DFT results

r²SCAN+rVV10 gives tetrakis(ethylmethylamido)hafnium adsorbed on a full inhibitor layer of (dimethylamino)trimethylsilane (bound by SiMe3(NMe2) → SiC5H14N* + ½ H2; 1.9 per nm²), less one molecule per cell, on bare Ru(0001) (1.57 nm² cell) (remark: the inhibitors move aside, over an unknown barrier) a shortest distance from the molecule's Hf to the surface's Ru of 2.83 angstrom, a vertical distance of the precursor's Hf above the undisturbed layer's highest heavy atom of -2.1 angstrom and a net Bader charge on the adsorbed molecule of 0.00 e.